compound  space group  theory  remark  result
gallium orthoniobate  Pnc2, no. 30  DFT (r2SCAN)  -  electron DOS effective mass 13 m_0; effective density of states in the conduction band at 300 K 1.2e+21 cm⁻³; gap to the next-higher conduction band 0.00 eV; m_h* 2.3 m_0; hole DOS effective mass 6.2 m_0; N_V (300 K) 3.9e+20 cm⁻³
SrPb  Cmcm, no. 63  DFT (r2SCAN)  -  Sr 4d PDOS at E_F (states/eV/Sr atom) 0.32; Pb 6s PDOS at E_F (states/eV/Pb atom) 0.030; Pb 6p PDOS at E_F (states/eV/Pb atom) 0.27
La6PtSe2S3  C2/m, no. 12  r²SCAN+rVV10  -  bulk resistivity times mean free path along the axis where the product is largest 68.4 ×10⁻¹⁶ Ω m²
CaCu3Ge4O12  Im-3  DFT (r2SCAN)  -  E_form -1.6 eV per atom
Y2ZnSn  P21/m, no. 11  DFT (r2SCAN)  -  Y 4d orbital occupancy per atom 2.1; occupied Y 4d band center relative to the Fermi level -1.52 eV; Zn 3d orbital occupancy per atom 9.9; occupied Zn 3d band center relative to the Fermi level -7.11 eV; Sn 5s orbital occupancy per atom 1.4; occupied Sn 5s band center relative to the Fermi level -7.56 eV
ScPdZnAl  F-43m, no. 216  DFT (r2SCAN)  -  elastic constant C11 145 GPa; elastic constant C12 106 GPa; elastic constant C44 64.3 GPa
Y4CoPt3  Pmm2, no. 25  DFT (r2SCAN)  -  molecular-field ordering temperature 463 K; asymptotic Curie temperature 463 K; magnon bandwidth W 338 meV
KNi3AlSi3O10(OH)2  P1, no. 1  r²SCAN+U  -  onset of opposite-spin states below the top of the valence band 0.80 eV; opposite-spin CBM relative to the overall CBM 0.06 eV
Mg2IrAl3  R-3m, no. 166  DFT (r2SCAN)  -  Ir 5d orbital occupancy per atom 8.4; occupied Ir 5d band center relative to the Fermi level -3.36 eV; Al 3p orbital occupancy per atom 2.7; occupied Al 3p band center relative to the Fermi level -4.09 eV
LaRh6Ge3Si  P-6m2, no. 187  DFT (r2SCAN)  -  avg. Bader vol. (La) 19.6 Å^3; avg. Bader vol. (Rh) 16.5 Å^3; avg. Bader vol. (Ge) 13.9 Å^3; avg. Bader vol. (Si) 9.5 Å^3
Ba2PdAg  P4/mmm  DFT (r2SCAN)  -  Pd quadrupolar coupling magnitude 4.95 MHz; highest ν_NQR(Pd) 1.48 MHz; principal component of the electric field gradient at the silver site 1.99 ×10²¹ V/m²; Ag quadrupolar asymmetry parameter η_Q 0.00
caesium hexachlororuthenate(IV)  Fm-3m, no. 225  r²SCAN+rVV10  -  principal component of the electric field gradient at the cesium site -1.47 ×10²¹ V/m²; Cs quadrupolar asymmetry parameter η_Q 0.44; Cs quadrupolar coupling magnitude 0.122 MHz; highest ν_NQR(Cs) 0.026 MHz; principal component of the electric field gradient at the ruthenium site 21.2 ×10²¹ V/m²; Ru quadrupolar asymmetry parameter η_Q 0.14
Rb2PtF4  P4/mmm, no. 123  DFT (r2SCAN)  -  hole effective mass along [001] 0.40 m_0
CuNiMnS4  Imma, no. 74  DFT (r2SCAN)  -  Ni quadrupolar coupling magnitude 8.44 MHz; highest ν_NQR(Ni) 4.55 MHz; principal component of the electric field gradient at the manganese site -2.39 ×10²¹ V/m²; Mn quadrupolar asymmetry parameter η_Q 0.04; Mn quadrupolar coupling magnitude 19.1 MHz; highest ν_NQR(Mn) 5.72 MHz
LiTlMn2Cl6  C2/c, no. 15  r²SCAN+U+rVV10  -  NN Li–Cl separation 2.32 Å; NN Mn–Cl separation 2.34 Å; NN Tl–Cl separation 3.11 Å
La2MgMnC  P4/mmm  DFT (r2SCAN)  -  E_form -0.1 eV per atom
Ba2Co2AlF11  P32, no. 145  hybrid DFT (HSE06)  -  calculated E_gap 5.0 eV
Sc2Mg3Al3  P-6m2, no. 187  DFT (r2SCAN)  -  imaginary part of the interband dielectric function at 3 eV 13; imaginary part of the interband dielectric function at 5 eV 7.1
BaCaTiO4  P21/m, no. 11  DFT (r2SCAN)  elastically unstable  elastic constant C46 -9.4 GPa
Sr8Ca2Mg  C2/m, no. 12  DFT (r2SCAN)  -  principal component of the electric field gradient at the calcium site 0.11 ×10²¹ V/m²; Ca quadrupolar asymmetry parameter η_Q 0.48; Ca quadrupolar coupling magnitude 0.105 MHz; highest ν_NQR(Ca) 0.022 MHz; principal component of the electric field gradient at the magnesium site -0.42 ×10²¹ V/m²; Mg quadrupolar asymmetry parameter η_Q 0.59
InVTe2O8  P21/c, no. 14  r²SCAN+rVV10  -  In 5s orbital occupancy per atom 0.5; occupied In 5s band centre relative to the VBM -5.26 eV; In 5p orbital occupancy per atom 0.7; occupied In 5p band centre relative to the VBM -3.65 eV; V 3d orbital occupancy per atom 2.9; occupied V 3d band centre relative to the VBM -3.17 eV
LaNiPt  P-6m2, no. 187  DFT (r2SCAN)  -  DOS at the Fermi level 0.47 per eV per atom
EuZn2Sn2  P21/m, no. 11  DFT (r2SCAN)  -  calculated E_gap 0.0 eV
Ba2SnAs2  P21/c, no. 14  hybrid DFT (HSE06)  -  calculated direct band gap 0.85 eV; calculated SOC-corrected band gap 0.81 eV; calculated SOC-corrected minimum direct gap 0.84 eV
Nb3V8Al  P3m1, no. 156  DFT (r2SCAN)  -  volume per atom 15 Å³ per atom
Rb3VBr6  P21/c, no. 14  r²SCAN+U+rVV10  -  effective hole mass along a direction 10° from the a axis 7.0 m_0; hole effective mass along the b axis 16 m_0; valence-band hole effective mass at an angle of 10° to the reciprocal axis c* 24 m_0
RbYPuCl6  P-31c, no. 163  r²SCAN+rVV10  -  net magnetization 0.23 T
silicon monotelluride  Cm, no. 8  r²SCAN+rVV10  -  hole DOS effective mass 1.6 m_0; N_V (300 K) 5.2e+19 cm⁻³; ΔE(VB1–VB2) 0.55 eV
NiRu2Ga3  P4/mmm  DFT (r2SCAN)  -  imaginary part of the interband dielectric function at 3 eV 9.4; imaginary part of the interband dielectric function at 5 eV 7.5
Ba4Rh3ZrO12  R-3m, no. 166  DFT (r2SCAN)  -  E_form -2.3 eV per atom
RbRh(SO4)2  C2/m  r²SCAN shifted to the HSE06 gap  -  direct absorption onset at α = 1 μm⁻¹ 3.89 eV; calculated absorption onset relative to the band gap 0.45 eV; direct absorption onset at α = 10 μm⁻¹ 5.14 eV; α_direct at λ = 589 nm 0.00 per μm; photovoltaic efficiency limit of a 0.5 μm film from direct optical transitions 0.1 %
CaLaPdSi3  Fmmm, no. 69  DFT (r2SCAN)  -  average partial charge on calcium by Bader partitioning 1.44 e; average partial charge on lanthanum by Bader partitioning 1.52 e; average partial charge on palladium by Bader partitioning -1.15 e; average partial charge on silicon by Bader partitioning -0.60 e